Calculations on LaNiO3 (space group R-3c) (+3% biaxial strain in the (0001) plane, other dimensions held) with r2SCAN yield a mean distance to the nearest neighbour of 2.074 Å, a shortest distance from O to its first shell of neighbours of 1.971 Å and a longest distance from O to its first shell of neighbours of 1.971 Å.

With r2SCAN, we obtain for MgZrPd2 (space group Cmmm) (+4.5% biaxial strain in the (100) plane, other dimensions held) a mean distance to the nearest neighbour of 2.880 Å, a shortest distance from Zr to its first shell of neighbours of 2.856 Å and a longest distance from Zr to its first shell of neighbours of 3.672 Å.

Calculations on rhombohedral K2NaYCl6 (space group #148) ((0001) biaxial strain, ε∥ = +3%, ε⊥ = 0) with HSE06 yield a mean distance to the nearest neighbour of 2.793 Å, a shortest distance from Na to its first shell of neighbours of 2.919 Å and a longest distance from Na to its first shell of neighbours of 2.919 Å.

Calculations on triclinic ordered HgTe0.5S0.5 (space group #1) (+3.6% uniaxial deformation along [100], cell otherwise fixed) with PBEsol yield a mean distance to the nearest neighbour of 2.534 Å, a shortest distance from Hg to its first shell of neighbours of 2.414 Å and a longest distance from Hg to its first shell of neighbours of 3.204 Å.

Calculations on tetragonal YV2Ru3 (space group #123) (using the YNb2Ru3 cell parameters) with r2SCAN yield a mean distance to the nearest neighbour of 2.703 Å and a mean distance from the V site to its 8 nearest neighbours of 2.658 Å.

Calculations on orthorhombic TiV2Ta3Ge3 (space group #38) ([001]–[100] shear strain: +2.25%) with PBEsol yield a mean distance to the nearest neighbour of 2.540 Å, a shortest distance from Ti to its first shell of neighbours of 2.471 Å and a longest distance from Ti to its first shell of neighbours of 3.023 Å.

Calculations on rhombohedral InF3 (space group #167) (-1% (0001) biaxial strain) with r2SCAN yield a mean distance to the nearest neighbour of 2.082 Å, a shortest distance from F to its first shell of neighbours of 2.082 Å, a longest distance from F to its first shell of neighbours of 2.082 Å and a strain normal to the (0001) plane of 0.696 %.

With r2SCAN, we obtain for rhombohedral Sc3Co4Hg (space group #166) (using the Sc3Co4Zn cell parameters) a mean distance to the nearest neighbour of 2.567 Å and a mean distance from the Hg site to its 14 nearest neighbours of 2.798 Å.

Calculations on tetragonal Mn5B2Ga (space group #140) (using the Mn5B2Si cell parameters) with PBEsol yield a mean distance to the nearest neighbour of 2.125 Å and a mean distance from the Ga site to its 10 nearest neighbours of 2.414 Å.

Calculations on monoclinic HfSnPt2S8 (space group #10) ((001) biaxial strain, ε∥ = +2%, ε⊥ = 0) with r2SCAN+rVV10 yield a mean distance to the nearest neighbour of 2.485 Å, a shortest distance from Hf to its first shell of neighbours of 2.547 Å and a longest distance from Hf to its first shell of neighbours of 2.585 Å.

With PBEsol, we obtain for trigonal Cs2NaMnH6 (space group #164) ((0001) biaxial strain, ε∥ = +3%, ε⊥ = 0) a mean distance to the nearest neighbour of 2.009 Å, a shortest distance from Cs to its first shell of neighbours of 3.046 Å and a longest distance from Cs to its first shell of neighbours of 3.215 Å.

With r2SCAN, we obtain for MgZnO2 (space group Cm) (+1.6% biaxial strain in the (001) plane, other dimensions held) a mean distance to the nearest neighbour of 1.988 Å, a shortest distance from Zn to its first shell of neighbours of 1.987 Å and a longest distance from Zn to its first shell of neighbours of 2.018 Å.